Simulation summary

According to HSE06, an O vacancy near the interface of Al2O3 on As-terminated In0.5Ga0.5As(001) (1.3 Å into the amorphous Al2O3 from interface 2, the lower As-terminated (001) face of In0.5Ga0.5As against Al2O3, at a site bonded to 3 Al) (remark: one site in one model; includes a wider rearrangement of the stack; not converged with the cell's size; a lower structure may be missing; this method missed its lab check; includes rebonding) has a ΔQ between the relaxed geometries of charge states +2 and 0 of 25.8 amu^½ Å.
At the RPBE//rev-vdW-DF2 level, the reaction CNH2* → NH2* + C* on Al-terminated D023-ZrAl3(110) (remark: not checked against measurements) shows a reaction energy E_rxn, non-interacting separate adsorbates of -0.96 eV.
According to PBEsol, perovskite CaTiO3 with 6 Pb for Ca in 8 formula units (one quasi-random cell, stress-free, space group Pmm2, pseudocubic axes a ≤ b ≤ c) (remark: not checked against measurements; functionals give different forms of the perovskite cell) has an a-axis length of 3.804 angstrom, a b-axis length of 3.812 angstrom, a c-axis length of 4.370 angstrom, a V per formula unit of 63.37 Å³ and a mean interoctahedral B–X–B bond angle of 159.4 deg.
At the PBE0-D3(BJ)/SMD//B3LYP-D4 level, the aqueous-phase oxidation of the germanium–silicon bond in Ge(SiH₃)₃-SiH₃ (a model cluster for SiGe) using H₂O₂ as the oxidant along with NH₃ (3 extra explicit H2O, preassociated etchant at 1 mol/L, multistep oxidation) (remark: this method missed its lab check) shows a Gibbs free energy of the reactant complex relative to the separated reactants at 25 °C of 28.2 kJ mol⁻¹, a ΔG of TS1 for Si-O bond formation at 25 °C with respect to the separate reactants of 59.4 kJ mol⁻¹, a Gibbs free energy of the first intermediate (bond intact) relative to the separated reactants at 25 °C of 53.4 kJ mol⁻¹, a Gibbs free energy change ΔG on going from the separated reactants to the second TS (Ge–Si scission) at 25 °C of 63.7 kJ mol⁻¹, a ΔG(INT2) vs. separated reactants (bond broken, site left vacant, 25 °C) of 41.3 kJ mol⁻¹ and a Gibbs free energy of TS3 relative to separated reactants, Ge-O bond formation with O-O cleavage, at 25 °C of 67.1 kJ mol⁻¹.